Calculated properties

Task: estimate the DFT (r2SCAN) result for rhombohedral MgNi4Ga3 (space group No. 166) (at 4 GPa).
Answer: average volume per atom 11.9 Å3/atom

Task: estimate the HSE06+D3 result for HfPt2S2Se4 (space group Cm).
Answer: ρ 7.964 g/cc, mean nearest-neighbor separation 2.467 Å, cell parameter a 18.32 Å, unit cell dimension b 3.655 Å, cell parameter along the c axis 5.908 Å and lattice parameter β (conventional cell) 90.89 degrees

Q: What does r2SCAN+D3(BJ) give for monoclinic CsScH2P2O8 (space group No. 14) (remark: without LO-TO splitting)?
A: The highest optical phonon frequency at Γ is 3592 cm-1.

Task: estimate the LDA (VWN) result for monoclinic Ge4SeTe3 (space group No. 6) (-1.6% uniaxial strain along [100]).
Answer: calculated minimum vertical band gap 0.450 eV

Q: What does DFT-PBEsol give for hexagonal Mg4Pt2GaPb (space group No. 187)?
A: The formation energy is -0.49 eV/atom.

Task: estimate the MACE-MPA-0 (machine-learned potential) result for monoclinic ScBi3Ti2O9 (space group No. 12).
Answer: average volume per atom 13.7 Å3/atom

Q: What does MACE-MPA-0 (machine-learned potential) give for Y2Pt3PdAl2 (space group P3m1) (-0.5% uniaxial strain along [0001])?
A: The E_strained − E_unstrained is 0.207 meV/atom and the uniaxial stress σ (positive in tension) is -0.693 GPa.

Task: estimate the DFT (r2SCAN) result for Sc2Ni2Zn (space group Immm) (at 2 GPa).
Answer: average volume per atom 15.4 Å3/atom

Q: What does r2SCAN+SOC give for hexagonal YSnGe (space group No. 194) (remark: doubtful)?
A: The near-Fermi-level density of states (DOS, window half-width ≈ 0.2 eV) is 0.482 states/eV per atom.

Task: estimate the DFT-PBEsol result for triclinic GaSeO (space group No. 1) (remark: doubtful: the k-mesh, or the interpolation on it, may be too coarse).
Answer: G_VRH 18.84 GPa and Hill Young's modulus E_H 51.28 GPa

Task: estimate the hybrid DFT (HSE06) result for tetragonal Co5Ni3 (space group No. 119).
Answer: magnetic moment per atom 1.42 μB per atom

Q: What does DFT-PBEsol give for tetragonal Ir8Li3ZnGe4 (space group No. 139) (on the lattice of Co8Li3ZnGe4)?
A: The mean nearest-neighbor separation is 2.413 Å and the mean bond length between the Ir site and its 14 nearest neighbours is 2.595 Å.

Task: estimate the MACE-MPA-0 (machine-learned potential) result for tetragonal La4Sc2O (space group No. 139).
Answer: lowest optical phonon frequency at Γ (imaginary shown as negative) 51.43 cm-1

Task: estimate the DFT (LDA) result for tetragonal Hf2GeSiO8 (space group No. 82).
Answer: calculated energy band gap 4.35 eV

Q: What does DFT-PBEsol give for Ag4WO5 (space group I4/m) (+2% biaxial strain in the (001) plane)?
A: The E_strained − E_unstrained is 3.328 meV/atom and the avg. in-plane stress (+ = tension) is 2.182 GPa.

Q: What does HSE03 give for tetragonal CrRu8 (space group No. 139)?
A: The average volume per atom is 13.1 Å3/atom.

Task: estimate the DFT (r2SCAN) result for Ti3Si5Ge (space group C2) (-2.25% uniaxial strain along [100], other dimensions held).
Answer: calculated energy band gap 0.00 eV

Q: What does DFT (LDA) give for orthorhombic Fe5Ru4Si3 (space group No. 44) (remark: doubtful: it includes the strain energy of another functional's geometry)?
A: The formation energy is -0.30 eV/atom.

Task: estimate the HSE06+D3 result for triclinic C6H2B2Cl2Se4 (space group No. 2) (at 2 GPa) (remark: doubtful).
Answer: direction-averaged hole mass m_h (harmonic mean) 2.089 m₀

Q: What does hybrid DFT (HSE06) give for orthorhombic MgAg2TeSe4 (space group No. 74) (+1% biaxial strain in the (010) plane)?
A: The calculated energy band gap is 0.00 eV.

Task: estimate the BEEF-vdW result for C10H12N2O4 (space group P-1).
Answer: formation energy -0.39 eV/atom

Q: What does DFT (r2SCAN) give for Pu4SeS3 (space group Pm-3m)?
A: The magnetic moment per atom is 2.86 μB per atom.

Q: What does DFT-PBEsol give for MnCu2Zn (space group P4/mmm) (-0.5% biaxial strain in the (001) plane)?
A: The cell parameter a is 2.637 Å, the cell parameter along the c axis is 6.964 Å, the ρ is 8.484 g/cc, the mean nearest-neighbor separation is 2.551 Å, the shortest center-to-vertex distance in the Mn coordination polyhedron is 2.552 Å and the distance from manganese to the furthest atom in its first coordination sphere is 2.637 Å.

Task: estimate the TASK result for Pd12AuPb3 (space group P4/mmm).
Answer: near-Fermi-level density of states (DOS, window half-width ≈ 0.4 eV) 0.644 states/eV per atom

Q: What does v2-sregTM give for tetragonal Sr2Au10AlGa (space group No. 115)?
A: The near-Fermi-level density of states (DOS, window half-width ≈ 0.4 eV) is 0.340 states/eV per atom.

Q: What does HISS give for triclinic C22H4F8O2 (space group No. 2) (at 6 GPa)?
A: The calculated minimum vertical band gap is 2.599 eV.

Task: estimate the DFT (r2SCAN) result for CuNbO3 (space group P21/c) (+1% biaxial strain in the (001) plane).
Answer: cell parameter a 5.698 Å, unit cell dimension b 5.177 Å, cell parameter along the c axis 7.589 Å, ρ 6.093 g/cc, mean nearest-neighbor separation 1.929 Å and shortest center-to-vertex distance in the O coordination polyhedron 1.915 Å

Q: What does r2SCAN+rVV10 give for Nb6AlSnC2 (space group Fm-3m)?
A: The calculated energy band gap is 0.00 eV.

Q: What does DFT-PBEsol give for cubic Ba2CrNbO6 (space group No. 225) (+1.6% uniaxial strain along [111]) (remark: not the ground state)?
A: The magnetic moment per atom is 0.30 μB per atom.

Q: What does DFT-PBEsol give for orthorhombic TiSiO4 (space group No. 47) (-3% biaxial strain in the (001) plane) (remark: without LO-TO splitting)?
A: The highest optical phonon frequency at Γ is 952 cm-1.

Task: estimate the DFT-PBEsol result for tetragonal Ta6ON5 (space group No. 139).
Answer: average volume per atom 12.4 Å3/atom

Q: What does vdW-DF-cx give for cubic Ta3Ag (space group No. 223)?
A: The near-Fermi-level density of states (DOS, window half-width ≈ 0.2 eV) is 1.430 states/eV per atom.